2H-tungsten(IV) selenide (-3.6% (0001) biaxial strain) was studied in PBE+D3(BJ), where its strain normal to the (0001) plane equals 1.436 %. Cd3S2Se [P3m1] (+0.75% biaxial strain in the (0001) plane) was studied in DFT-PBE, where its strain normal to the (0001) plane equals -0.647 %. Within DFT-PBEsol, ZrMoN2 [P-6m2] (+1% (0001) biaxial strain) is found to have a strain normal to the (0001) plane of -1.034 %. ordered In0.5Al0.5P0.5As0.5 [P3m1] (+1% (0001) biaxial strain) was studied in DFT-PBEsol, where its strain normal to the (0001) plane equals -0.509 %.